Crystal	Case	Functional	Remark	Result
hydroxylated α-cristobalite SiO2(101) (single silanols, 4.9 OH/nm²)	Nb atom (in C16H41N4Nb; bonded to 4 N, and to O of the surface) of reacted Nb(NtBu)(NEt2)3 (turned into C16H41N4Nb (with H2 from the slab, on O)), areal coverage of 0.61 per square nanometer	r2SCAN ΔSCF on r2SCAN+rVV10 geometries	its lab check passed, but had no case like this; its calibration, in a metal, may not carry over; other products may be lower; less sure for a transition metal in a compound	core-level Nb 3d5/2 binding energy (from the vacuum level of the adsorbate-free surface, calibrated to one measured line) 211.41 eV
InGaZnO4 quenched into the amorphous state at 270 K ps⁻¹	O atom (neighbours Zn at 2.00 Å (which has 4 O), Zn at 2.00 Å (4 O), In at 2.11 Å (4 O), In at 2.16 Å (5 O); 2.52 Å from the defect) at an O vacancy holding one H (charge +1; as H on metal; the missing O was bonded to 1 In, 1 Ga and 1 Zn; nearest metals Ga at 2.0 Å, In at 2.1 Å, Zn at 2.7 Å, In at 3.1 Å and Ga at 3.4 Å)	LAK ΔSCF on r2SCAN geometries	not checked against measurements; a learned potential made the glass; without the cell's charged background, about 0.2 eV higher per unit of positive charge	core-level O 1s binding-energy shift (relative to its element's mean in the defect-free film) 0.48 eV
Si(110), with one H on each top Si atom	O atom (in C2H5O2; bonded to H and C) of reacted acetic acid (turned into C2H5O2 (with H from the slab, on Si)), coverage 0.80 per nm²	HSE06 ΔSCF on r2SCAN+rVV10 geometries	not checked against measurements; other products may be lower	core-level O 1s binding-energy shift (relative to O bonded to H and C in gaseous AcOH) -2.57 eV
gaseous SnMe3Ph	name: trimethyl(phenyl)tin	PBE0-D3(BJ)//ωB97X-D3(BJ)	not checked against measurements	vertical ionization energy 8.56 eV; adiabatic ionization energy 8.22 eV